Simulation summary

CrNi2Pt8 [C2/m, #12] was studied in r2SCAN, where its Cr-3d N(E_F) per eV per Cr atom equals 1.00, its Ni-3d N(E_F) per eV per Ni atom equals 0.85 and its Pt-5d N(E_F) per eV per Pt atom equals 0.78.

Within r²SCAN + spin-orbit coupling, C14H12N2O6 [P2_1/c, #14] is found to have a r²SCAN bandgap including SOC of 2.67 eV.

Within r2SCAN, Cr4Mn5Al [P4/mmm, #123] is found to have an interband part of Im ε(ω) at a photon energy of 3 eV of 16 and an interband part of Im ε(ω) at a photon energy of 5 eV of 10.

Within r²SCAN+rVV10, RbKOsCl6 [P312] is found to have a 3p orbital population per Cl atom (occupied states) of 5.5 and a centroid of the occupied Cl 3p PDOS (E_VBM = 0) of -3.17 eV.

ScPt3 [P6_3/mmc, #194] was studied in r2SCAN, where its L* equals 79, its CIELAB red-green coordinate a* equals -2, its colour coordinate b* equals -5 and its chroma C* equals 6.

ScZrFeSi2 [C2/m, #12] was studied in r2SCAN, where its average volume of scandium atoms by Bader partitioning equals 11.8 Å3, its average volume of zirconium atoms by Bader partitioning equals 14.7 Å3, its average volume of iron atoms by Bader partitioning equals 14.5 Å3 and its average volume of silicon atoms by Bader partitioning equals 20.6 Å3.

Ca2Co5Si4 [Fmmm, #69] was studied in r2SCAN, where its B_0 equals 119 GPa.

Ba8As5F [I-4] was studied in HSE06, where its theoretical E_g^dir equals 1.48 eV and its theoretical band gap in the presence of spin-orbit coupling equals 1.42 eV.